Formula	Method	Energy difference for the hop (final minus initial) [eV]
silicon atom jump along Si(0)-Si(III)-O at the interface between Si(110) and SiO2 (model A, entry 5, with Si-Si distance 2.39 Å and Si-O-Si angle 129°)	HSE06	-0.01